DFT results

Crystal	Case	Method	Remark	Quadrupole coupling C_Q of ¹⁷O [MHz]
a-InGaZnO4 cooled at a rate of 270 × 10¹² K/s	O atom (bonded to 1 In, 1 Ga and 1 Zn; 3.28 Å from the defect) at an O vacancy (charge +2; the missing O was bonded to 2 In and 1 Ga; nearest metals In at 2.6 Å, In at 2.6 Å, Zn at 2.8 Å, In at 2.9 Å and Ga at 3.1 Å)	HSE06 on r2SCAN geometries	such values missed their lab check; a learned potential made the glass	4.92